DFT results

an extra In atom in densified amorphous SiO2, charge 0, mean over cells' lowest sites; r²SCAN (remark: this method missed its lab check; the glass is a bond-switching model); NN distance around In 2.77 Å
AlAs (space group F-43m), In substituting for Al at the Al core of a 30° Shockley partial, Burgers vector 1/6⟨112⟩, line along ⟨110⟩, glide plane (111), core structure: glide set, with its core atoms paired along the line, one defect per 16.1 Å of line; r²SCAN; shortest interatomic distance to In at the core in charge state 0 2.60 Å; Löwdin charge on In at the dislocation core in charge state 0 0.11 e; distance of the lowest-energy site from the dislocation core centre, charge state 0 0.6 Å; excess Voronoi volume of its most stable site in the clean dislocation core, for charge state 0 0.9 %
SiC (space group F-43m), In on Si's site at the Si core of the 90° Shockley partial, Burgers vector 1/6⟨112⟩, line along ⟨110⟩, glide plane (111), core structure: glide set, with the double-period reconstruction, one defect per 12.3 Å of line; r²SCAN; shortest interatomic distance to In at the core in charge state +1 2.09 Å; Löwdin charge on In at the dislocation core in charge state +1 0.69 e; distance of the lowest-energy site from the dislocation core centre, charge state +1 0.8 Å; excess Voronoi volume of its most stable site in the clean dislocation core, for charge state +1 11.7 %
Ge (space group Fd-3m), substitutional In on the Ge site at the Lomer dislocation core, Burgers vector 1/2⟨110⟩, line along ⟨110⟩, glide plane (001), core structure: 5/7 ring, one defect per 16.1 Å of line; r²SCAN (remark: the crystal between the cell's cores is strongly sheared); shortest interatomic distance to In at the core in charge state -1 2.65 Å; Löwdin charge on In at the dislocation core in charge state -1 0.09 e; distance of the lowest-energy site from the dislocation core centre, charge state -1 2.8 Å; excess Voronoi volume of its most stable site in the clean dislocation core, for charge state -1 22.3 %